We ran RPBE//rev-vdW-DF2 on the reaction Rh(acac)(cod)* → Rh(cyclo[CCH2CH2CHCHCH2CH2CH])(acac)* + H* on Rh(211) precovered with 7.9 NH per nm² (1.78 nm² cell, acac: acetylacetonate, cod: 1,5-cyclooctadiene) (remark: the surface itself rearranges; the layer rearranges into a higher form than its reference, and a lower one may exist; the clean surface was searched harder than the layer; it binds differently on the clean surface) and found that its transition-state energy relative to that on the clean surface, both referenced to the gas phase is 2.43 eV.
We ran RPBE//rev-vdW-DF2 on CH3CH2OH* → CH2CH2OH* + H* on Ru(0001) precovered with 5.9 CH3/nm² (slab area 1.02 × 10⁻¹⁴ cm² per cell) (remark: it binds differently on the clean surface) and found that its transition-state energy relative to that on the clean surface, both referenced to the gas phase is 0.67 eV.